monoclinic hafnium dioxide (P2$_{1}$/c, monoclinic), W replacing Hf adjacent to a H interstitial defect, total magnetization (μB): 2 for q = -1, 1 for q = -2, metastable minimum for q = -1
functional: hybrid DFT (HSE06)
remark: such values missed their lab check
E(q = -1, R$_{eq}$ of q = -2) − E(q = -1, R$_{eq}$ of q = -1): 1.62 eV
Huang–Rhys factor on the q = -1 potential energy surface, starting from the q = -2 structure: 67
effective harmonic phonon energy of the q = -1 potential energy curve in the -1/-2 configuration coordinate diagram: 21 meV
E(q = -2, R$_{eq}$ of q = -1) − E(q = -2, R$_{eq}$ of q = -2): 1.15 eV
Huang–Rhys factor on the q = -2 potential energy surface, starting from the q = -1 structure: 43
effective harmonic phonon energy of the q = -2 potential energy curve in the -1/-2 configuration coordinate diagram: 22 meV

the aqueous cleavage of the Si-N bond of Si(OH)3-NHSi(OH)3 (a cluster model of silicon nitride) by HF2⁻ with NH4⁺, 3 further explicit waters, etchant at 1 mol/L, its parts already together, associative path
functional: r²SCAN-D4/SMD//B3LYP-D4
remark: this method missed its lab check
product-complex free energy at 25 °C, referenced to the free reactants: -51.8 kJ/mol

S in a subsurface interstitial site below the Si-terminated (021) surface of C49-TiSi$_{2}$, axes a < c < b, 1.2 S atoms/nm², most stable site 2.37 to 4.73 Å deep
functional: rev-vdW-DF2
remark: this method missed its lab check on pure metals; the real surface would probably be partly covered by its own adatoms; metastable, as a structure with a displaced host atom lies over 1 eV lower
S absorption energy relative to H$_{2}$S(g) − H$_{2}$(g) (negative if exothermic): 4.32 eV
relative energy vs. surface S: 6.32 eV

α-cristobalite SiO2(101) with 4.9 single silanols per nm², band of the O-H stretch of hydrogen-bonded OH bonded to Si (the higher in wavenumber of 2 such; one mode per cell) at the reacting site after the step Ge-O-H* + Hf(NMe2)4 → Ge-O-Hf(NMe2)3* + HNMe2 (earlier: GeCl4 binds at O-H and loses Cl as HCl, then H2O replaces the grafted group's Cl with OH, releasing HCl (three times)), 1.6 nm² cell
functional: DFT (PBEsol)
remark: not checked against measurements; the product may have lower forms; rough, from few k-points
I$_{IR}$ per cell (in-plane, x + y): 1800 km/mol

elementary step cyclo[CH(SiI$_{2}$)CHCHCHCH]* → (Cp)* + SiI$_{2}$* on Mo/Si-terminated (110) tetragonal MoSi$_{2}$
functional: harmonic transition-state theory on r²SCAN+rVV10//rev-vdW-DF2
remark: the same calculation in rev-vdW-DF2 missed its lab check on barriers
log10 of the forward rate coefficient in s⁻¹ at 200 °C: 2.5
log10 of the forward rate coefficient in s⁻¹ at 300 °C: 4.5
log10 of the forward rate coefficient in s⁻¹ at 400 °C: 6.0
log10 of the reverse rate coefficient in s⁻¹ per surface site at 300 °C, for unit coverages of the reacting species: 8.3

(001)-oriented polar orthorhombic Hf$_{0.5}$Zr$_{0.5}$O$_{2}$ (space group Pca2_1) between short-circuited titanium-terminated TiN(111) electrodes, 8 cation planes thick, ordered alloy, rock-salt TiN strained to fit the film, abrupt single-domain model, polarization counted from cubic fluorite, with La in place of all the outermost cations and 1/2 O removed for each outermost cation at its top interface, polarized away from the top interface
functional: PBEsol on r²SCAN+rVV10 geometries
remark: not checked against measurements; the film became distorted at an interface
out-of-plane internal field E$_{int}$ in the film (positive if parallel to the polarization): -7.6 MV/cm

m-zirconium oxide, Al replacing Zr adjacent to Al replacing Zr, charge -1, spin 1/2, about C1 symmetry, nucleus: Al with 6 O at 1.88 to 2.01 Å, part of the defect, 1.92 Å from the atom with the most spin
functional: hybrid DFT (HSE06)
remark: this charge is never the stable one; the isotropic part lacks core polarization
²⁷Al Fermi contact coupling A$_{iso}$: -21.1 MHz
axial part b of the aluminum-27 hyperfine interaction (A∥ = A$_{iso}$ + 2b): 1.07 MHz

a-InGaZnO$_{4}$, reaction In-O + HBr → In-Br + H-O of one molecule with one In-O bond, at a representative 2.2 Å In–O bond, with the attacked In coordinated by 5 O, and the leaving O by 2 Zn and 2 In at 103°, 104° and 105° to that bond
functional: r²SCAN+rVV10
remark: this method missed its lab check on reaction energies; a learned potential made the glass; other bonds change too; the search is unsure in glasses with a metal; the molecule falls apart with no barrier
reaction free energy (25 °C, 1 bar of each gas): 1.95 eV
reaction free energy (400 °C, 1 bar of each gas): 2.57 eV
reaction free energy (900 °C, 1 bar of each gas): 3.37 eV

individual Ni atom on the (100) surface of Pd
functional: r²SCAN+rVV10
remark: this method missed its lab check on barriers; the slab's magnetism may be an artefact
adatom migration barrier for hopping in the most favourable direction: 0.875 eV
adatom–substrate atom exchange barrier: 0.709 eV

elemental silicon-I, Ga at a substitutional site adjacent to a Ni interstitial defect, M$_{tot}$ = 1 μ_B at q = 0, M$_{tot}$ = 0 μ_B at q = -1
functional: HISS
remark: such values missed their lab check
vertical emission energy for radiative electron capture at charge state 0: 0.33 eV
vertical electron photoionization energy of the defect in charge state -1: 0.59 eV
classical (Franck-Condon) emission energy for radiative hole capture at charge -1: 0.83 eV
E$_{abs}$ for hole photoemission to the valence band from q = 0 (vertical): 1.09 eV

loss of one H atom from adsorbed CH$_{3}$CH(CH$_{3}$)O to the Co(0001) surface, leaving CH$_{3}$C(CH$_{3}$)O* and H*
functional: RPBE//rev-vdW-DF2
remark: not checked against measurements
energy of reaction with all species adsorbed separately: 0.58 eV

wurtzite GaN (P63mc), Sc on Ga's site next to a vacancy of N, charge -1, spin 1, about Cs symmetry, nucleus: N with 4 Ga at 1.92 to 2.00 Å, 3.64 Å from the atom with the most spin, mean of 4 alike
functional: r²SCAN on HSE06 geometries
remark: the ground state is unsure; in a test radical the isotropic part was over 25% off the all-electron value
isotropic part of the nitrogen-14 hyperfine tensor: 17.7 MHz
¹⁴N dipolar HFCC A$_{dip}$ (A∥ = A$_{iso}$ + 2A_dip): 1.65 MHz